DFT results

With r²SCAN, we obtain for an O atom (bonded to 1 In, 1 Ga and 2 Zn; 2.84 Å from the defect) at interstitial H (charge +1; as a hydroxyl; nearest metals Zn at 2.4 Å, Ga at 2.5 Å, Ga at 2.5 Å, In at 2.6 Å and In at 3.0 Å) in low-density a-InGaZnO4 model with ρ = 5.53 g·cm⁻³ (remark: such values missed their lab check; a learned potential made the glass) a ¹⁷O quadrupole coupling constant (C_Q) of 1.85 MHz and an EFG asymmetry parameter η of 0.78. With RPBE on r2SCAN geometries, we obtain for silver replacing aluminum (Ag_Al) in hexagonal Ti2AlC (P6_3/mmc) (remark: not checked against measurements) an Ag impurity formation energy, referenced to bulk Ag and bulk Al of 1.27 eV. Calculations on the reaction CH2NH* → CHNH* + H* on Mo(110) with optB88-vdW//rev-vdW-DF2 (remark: the same calculation in rev-vdW-DF2 missed its lab check) yield an activation energy from the adsorbed reactant of 0.41 eV and an energy of the activated complex relative to the reactant in the gas phase of -2.16 eV. Calculations on the wet-etch step in which aqueous H2O2 breaks the V-O bond of the V2O5 cluster model VO(OH)2-OVO(OH)2 while keeping its own O-O bond (explicit solvation by 3 further H2O, 1 mol dm⁻³ etchant, mechanism in which the metal first coordinates the new ligand) with PBE0-D3(BJ)/SMD//B3LYP-D4 (remark: this method missed its lab check; the metal has fewer neighbors than in many solids, so may react far more easily than its film; the metal may hold too few waters; ωB97M-V's barriers on metals are below measured ones; forms with a further bridge, which can be much lower, were left out) yield an activation free energy at 25 °C (largest rise from the reactants or any earlier minimum) of 64.0 kJ/mol and a log10(k_Eyring/s⁻¹) per bond at 25 °C with 1 mol/L etchant of 1.6. With RPBE//rev-vdW-DF2, we obtain for Al(N(CH3)2)2I on Al-terminated Al3Ta(110) (remark: the same calculation in rev-vdW-DF2 missed its lab check on binding energies) a harmonic Gibbs free energy of adsorption at 10 Pa and 200 °C of 0.06 eV, a harmonic Gibbs free energy of adsorption at 10 Pa and 300 °C of 0.38 eV and a harmonic Gibbs free energy of adsorption at 10 Pa and 400 °C of 0.71 eV. Calculations on the germanium-vacancy pair (Ge_Ga–Vac_Ga) in beta-Ga2O3 (charge -1, spin 1/2, on the Ga site with 4 O at a mean 1.84 Å and the Ga site with 4 O at a mean 1.84 Å, about Cs symmetry, nucleus: O with 4 Ga at 1.87 to 2.12 Å, 2.56 Å from the atom with the most spin, mean of 2 alike) with HSE (remark: this charge is never the stable one) yield a ¹⁷O principal hyperfine coupling constant (smallest in magnitude) of 0.37 MHz, a principal component of A(¹⁷O) with the second-largest magnitude of 0.60 MHz, an oxygen-17 hyperfine interaction tensor eigenvalue farthest from zero of -22.0 MHz and a core-polarization contribution to the ¹⁷O isotropic hyperfine coupling constant of 5.93 MHz. Calculations on the band of the rock of GeH3 bonded to Si (mixed with the motion of the slab's own bonds; 2 modes per cell) at the reacting site after the step GeH4(g) → GeH3* + H* (at the two atoms of one dimer (bare Si and bare Si)) on clean Si0.5Ge0.5(001)-2×1 (simulation cell of 2.5 nm²) with r2SCAN+rVV10 (remark: not checked against measurements; this method's intensities are noisy on Si and Ge, and weak ones by twofold or more; the product may have lower forms) yield a surface-normal component of the infrared intensity per cell of 0.7 km/mol. With r²SCAN, we obtain for interstitial H in amorphous Ga-Zn oxide (Ga:Zn = 2:1) (mean over O sites bonded to 1 Ga + 2 Zn) (remark: a learned potential made the glass; not checked against measurements) a ΔE relative to the O-site average, q = +1 of -0.38 eV. Calculations on a C atom (bonded to H, O and C) of intact adsorbed benzaldehyde on dried amorphous SiO2 surface with strained, exposed Si and a free OH density of 1.4 nm⁻² (at a coverage of 0.69/nm²) with r2SCAN ΔSCF on r2SCAN+rVV10 geometries (remark: not checked against measurements; one small patch, and a learned potential made the glass; the surface is metastable, as it has a lower form; at best metastable, as a reacted form is lower; less sure, as electrons probably drifted into a level that the hole pulls down) yield a core-level C 1s binding-energy shift (relative to C bonded to H, O and C in gaseous benzaldehyde) of 0.64 eV and a final-state (screening) part of the C 1s shift (relative to C bonded to H, O and C in gaseous benzaldehyde) of -1.48 eV. Calculations on an O atom (neighbours In at 2.10 Å (which has 5 O), In at 2.18 Å (6 O), In at 2.25 Å (5 O), In at 2.32 Å (5 O); 1.45 Å from the defect) at an O vacancy holding one H (charge -1; as H on metal; the missing O was bonded to 3 In and 1 Zn; nearest metals Zn at 1.7 Å, In at 2.1 Å, In at 2.4 Å, In at 2.5 Å and In at 3.5 Å) in amorphous In-Ga-Zn oxide (In:Ga:Zn = 3:1:2) with LAK on r2SCAN geometries (remark: such values missed their lab check; a learned potential made the glass; it may ionize in a larger cell; metals trap two of the electrons, and in HSE06 such forms are almost never as stable as charge +1; the sign means little, as η is near 1) yield a ¹⁷O quadrupole coupling constant (C_Q) of -2.83 MHz and an EFG asymmetry parameter η of 0.91. Calculations on an antimony interstitial (Sb_i) in diamond-cubic Ge (at the lowest point of the migration energy curve) with GGA-PBEsol (remark: a rival form or path lies close; the same calculation in r2SCAN missed its lab check) yield a minimum principal component of the elastic dipole tensor, charge state +1, Fermi level at the valence band maximum (positive for expansion) of 13.1 eV, a middle principal elastic dipole moment at charge +1, Fermi level at VBM (sign convention: positive expands the crystal) of 13.7 eV and a largest principal elastic dipole component, q = +1, Fermi level referenced to and set at the VBM (positive sign for lattice dilation) of 16.3 eV. With B3LYP-D4/C-PCM with no outer waters, we obtain for [Fe(C6H5N3)(OH)(H2O)4]2+ in water (octahedral, sextet, ligand bound by 1 ring N, protonated at ring N; ligand, in any protonation state: benzotriazole) a d(Fe–N_ring) of 2.112 Å, a Fe–OH bond length of 1.825 Å, a minimum Fe–O(H2O) bond distance of 2.099 Å and a longest Fe–water bond distance of 2.168 Å. Calculations on tetragonal Zr2Ga (I4/mcm) (r2SCAN lattice parameters and atomic positions) with PBEsol + Boltzmann transport with a constant mean free path (remark: the same calculation in r2SCAN missed its lab check) yield an apparent carrier density 1/(e·abs(⟨R_H⟩)) at 295 K of 2.79 ×10²² cm⁻³ and a Hall mobility at 295 K normalized to a 1 nm mean free path of 1.84 cm²/(V s). With transition-state theory on r2SCAN+rVV10, we obtain for the reaction Hf(NO3)4 → HfN4O12* (with its ring open) at a full inhibitor layer of bis(dimethylamino)dimethylsilane (bound by SiMe2(NMe2)2 → SiC6H17N2* + ½ H2; 1.9 per nm²), less one molecule per cell, on clean Ru(0001) (A = 1.57 nm², P = 10 Pa) (remark: not checked against measurements; an upper limit; other bonds change too; with estimated vibrations) a log10 of the site-normalised net rate (s⁻¹) at 150 °C, parallel reactions not considered of 4.1, a log10 of the site-normalised net rate (s⁻¹) at 250 °C, parallel reactions not considered of 4.0 and a log10 of the site-normalised net rate (s⁻¹) at 350 °C, parallel reactions not considered of 4.0. Calculations on the gas-phase dissociation [(Cu(iPr-amd))2]⁺ → Cu(iPr-amd)⁺ + Cu(iPr-amd) (iPr-amd: N,N'-diisopropylacetamidinato) with ωB97M-V//ωB97X-D3(BJ) (remark: not checked against measurements; the double hybrid and the other functionals disagree) yield a D(0 K) of 4.52 eV. Calculations on an In atom (bonded to 5 O; 3.99 Å from the defect) at interstitial H (charge +1; as a hydroxyl; nearest metals Ga at 2.5 Å, Zn at 2.6 Å, In at 2.7 Å, In at 2.9 Å and In at 3.1 Å) in amorphous In-Ga-Zn oxide (In:Ga:Zn = 3:1:1) with r²SCAN (remark: such values missed their lab check, which had only other elements; a learned potential made the glass) yield an indium-115 quadrupolar coupling C_Q of 316 MHz and an EFG asymmetry parameter η of 0.61.